Computed values

compound & space group & case & theory & remark & net spin moment of the cell [μB] & largest spin moment on one atom [μB] \\
\hline
In$_5$AlN$_6$ & P3m1 & neutral missing In atom (v$_{\mathrm{In}}$) (site 1 of 5), supercell size: 36 atoms & PBE & - & 3 & 0.500 \\
Ga3AlN3P & Cm & Zn substituting for Ga (site 3 of 3), 5.56% Zn & HSE06 & doubtful & 0.004 & 0.003 \\
GeC3O8 & C2 & N substituting for O (site 4 of 4), 12.5% N & PBEsol & - & 1 & 0.435 \\
InGaSSe & - & Zn at the Ga position (Zn$_{\mathrm{Ga}}$) in a sheet, substituted fraction x = 1/9 & PBE & - & 1 & 0.097 \\
trigonal ordered In0.25Ga0.25Al0.5N & P3m1 & Zn-on-Ga substitution (Zn_Ga), 1 in 4 & r2SCAN & doubtful & 0.250 & 0.069 \\
ordered In$_{1.5}$Al$_{0.5}$O$_3$ & R3 & neutral missing In atom (v$_{\mathrm{In}}$) (site 3 of 3), supercell size: 40 atoms & PBE & - & 3 & 0.382 \\
magnesium silicon nitride (MgSiN$_2$) & P3m1 & C at the N position (C$_{\mathrm{N}}$) (3-fold site), substituted fraction x = 1/18 & r2SCAN+D3(BJ) & doubtful: the moment doesn't fit the electron count, so bands are partly filled on this k-mesh & 0.790 & 0.084 \\
InAlO3 & C2/m & neutral In vacancy, 30-atom cell & PBE+D3(BJ) & - & 3 & 0.638 \\
tetragonal silver thiogallate & - & neutral missing Ga atom (v$_{\mathrm{Ga}}$), supercell size: 32 atoms & PBE & doubtful & 0.281 & 0.026 \\
InGa$_5$P$_5$As & P3m1 & Ti at the Ga position (Ti$_{\mathrm{Ga}}$) (site 4 of 5), 5% Ti substitution & PBEsol & - & 0.997 & 0.704 \\
Sn2GeSiO8 & Cmm2 & neutral Sn vacancy (site 1 of 2), 24-atom cell & PBEsol & - & 3.926 & 0.530 \\
pyrochlore La2Ti2O7 & Fd-3m & Al substituting for Ti, 1 in 8 & PBEsol & doubtful: the moment doesn't fit the electron count, so bands are partly filled on this k-mesh & 0.549 & 0.039 \\